DFT results

Formula & Symmetry & Theory & Incompressibility [GPa] \\
\hline
Cr3GaN & P-4m2 & r²SCAN & 128 \\